HSE06 ΔSCF on r2SCAN geometries run on reduced-density amorphous InGaZnO4 (ρ = 5.53 g cm⁻³), O atom (of those within 4 Å) whose 1s level changes most at interstitial H (charge -1) (remark: not checked against measurements; a learned potential made the glass; without the cell's charged background, about 0.2 eV higher per unit of positive charge; some sites include a lasting rearrangement of the glass; most sites probably have a lower form) finished: O 1s ⟨ΔEb⟩ over 31 sites (zero at the mean O binding energy of the film without defects) = -0.43 eV, lowest O 1s core-level shift among 31 sites, relative to the mean O 1s binding energy of the defect-free film = -1.09 eV, XPS binding-energy shift of O 1s from the oxygen average in the defect-free film (highest value among 31 sites) = 0.16 eV, O 1s core-level binding energy shift relative to the O average in the defect-free film, averaged over the 3 sites bonded to 1 Ga and 2 Zn = -0.43 eV, O 1s core-level binding energy shift relative to the O average in the defect-free film, averaged over the 4 sites bonded to 2 In and 1 Ga = -0.50 eV, mean O 1s core-level binding-energy shift over the 4 sites bonded to 2 In, 1 Ga and 1 Zn (relative to the O mean in the defect-free film) = -0.07 eV